First-principles data

Formula & Functional & Remark & Migration barrier of the pair of substitutional Co and a vacancy on Cu sites (along [1-10]) [eV] & Migration barrier of the pair of substitutional Co and a vacancy on Cu sites (along [55-2]) [eV] & Migration barrier of the Co interstitial or interstitialcy (along [1-10]) [eV] \\
\hline
Co diffusion along the Σ27 (115)[1-10] symmetric tilt grain boundary in fcc Cu & r²SCAN & this method missed its lab check & 0.59 & 0.81 & 0.45 \\